First-principles data

According to PBE+D3(BJ), the cubic aluminum nitride (110) surface [F4̄3m] (7.8 Å thick) (remark: doubtful: it includes the strain energy of another functional's geometry) has a surface energy γ of 2.63 J m-2.
According to PBEsol+D3(BJ), the Cd₃SSeTe (112̄0) surface [P3m1] (6.6 Å thick) (remark: doubtful: it includes the strain energy of another functional's geometry) has a surface energy γ of 0.51 J m-2.
According to PBE, the (001) surface of FeB-type MnB [Pnma] (8.1 Å film) (remark: doubtful: it includes the strain energy of another functional's geometry) has a surface energy γ of 3.25 J m-2.
At the r2SCAN+rVV10 level, the SnGeSSe (112̄0) surface [R3m] (4.0 Å thick) (remark: doubtful: it includes the strain energy of another functional's geometry) shows a surface energy γ of 0.29 J m-2.
According to PET-OMat-S+D3(BJ) (machine-learned potential), the γ-yttrium disilicate (010) surface (5.4 Å thick) has a surface energy γ of 1.25 J m-2.
According to PET-MAD-S 1.6 (machine-learned potential), the (100) surface of TiTaGe2Si2 [C2] (4.3 Å film) has a surface energy γ of 1.46 J m-2.
According to LDA, the MgZn₂S₃ (112̄0) surface [P3m1] (5.8 Å thick) (remark: doubtful: it includes the strain energy of another functional's geometry) has a surface energy γ of 0.78 J m-2.
At the PBEsol level, the MoSiC₂ (112̄0) surface [R3m] (4.7 Å thick) (remark: doubtful: it includes the strain energy of another functional's geometry) shows a surface energy γ of 2.16 J m-2.
At the PBE level, the TiSiC₂ (112̄0) surface [P6₃mc] (6.4 Å thick) shows a surface energy γ of 1.79 J m-2.
At the PBE level, the Pb₃SSeTe (100) surface [I4mm] (6.5 Å thick) (remark: doubtful: it includes the strain energy of another functional's geometry) shows a surface energy γ of 0.34 J m-2.
According to r2SCAN, the InAlAs₂ (112̄0) surface [P3m1] (10.4 Å thick) has a surface energy γ of 0.58 J m-2.
According to LDA, the cobalt antimony sulfide (001) surface [P2₁3] (5.8 Å thick) (remark: doubtful: it includes the strain energy of another functional's geometry) has a surface energy γ of 1.16 J m-2.